Calculated properties

We ran r2SCAN on Ta3Ga (I-4) and found that its mean Bader charge (Ta) is 0.43 e and its mean Bader charge (Ga) is -1.30 e. We ran r2SCAN on BaCuBe2F8 (C2/m) and found that its magnetic moment is 0.1 μB/atom. We ran r2SCAN on YMn2CP (Cmcm) and found that its largest spin moment within a sphere is 2.40 μB and its best other order less best altermagnet is -135 meV per magnetic atom. We ran r2SCAN on NbPt5Al (P4/mmm) and found that its quadrupole coupling size (Al) is 0.862 MHz and its highest NQR line (Al) is 0.259 MHz. We ran r2SCAN on Sc3Ru (Pnma) and found that its states at the Fermi level per eV per atom of its element (Sc 3d) is 0.66 and its states at the Fermi level per eV per atom of its element (Ru 4d) is 0.19. When RaInIO6 (P312) is calculated with r2SCAN, the nearest neighbours (I–O) is 1.89 Å, the nearest neighbours (In–O) is 2.17 Å and the nearest neighbours (Ra–O) is 2.78 Å. When Dy2Ni3B6 (Cmmm) is calculated with r2SCAN, the states at the Fermi level is 0.32 per eV per atom. We ran r2SCAN+rVV10 on Tl3BeCl5 (I4/mcm) and found that its nearest neighbours (Be–Cl) is 2.03 Å and its nearest neighbours (Tl–Cl) is 3.14 Å. When YHf2In4 (I4/mmm) is calculated with r2SCAN, the colour CIELAB (L*) is 76, the colour CIELAB (a*) is -2, the colour CIELAB (b*) is 0.00 and the colour CIELAB (C*) is 2. When Ca3P3N7 (P2/c) is calculated with r2SCAN shifted to the HSE06 gap, the onset of direct absorption at 1 per μm is 4.79 eV, the calculated onset above band gap is 0.18 eV, the onset of direct absorption at 10 per μm is 5.48 eV, the direct absorption at 589 nm is 0.00 per μm and the efficiency of an ideal solar cell 0.5 μm thick by direct absorption is 0.0 %. When YZn (Cmcm) is calculated with r2SCAN, the resistivity times mean free path along worst axis is 24.5 ×10⁻¹⁶ Ω m² and the spin polarisation of current is 10 %. We ran r2SCAN on Ca2ZnAl2 (Immm) and found that its quadrupole coupling size (Zn) is 11.9 MHz, its highest NQR line (Zn) is 3.55 MHz, its field gradient Vzz (Al) is 0.75 ×10²¹ V/m², its field gradient's asymmetry (Al) is 0.46, its quadrupole coupling size (Al) is 2.66 MHz and its highest NQR line (Al) is 0.769 MHz.